| crystal | space group | theory | average electron effective mass [m_e] |
|---|---|---|---|
| ordered Sc₀.₈Al₀.₁In₀.₁N | P-1, no. 2 | r²SCAN | 0.36 |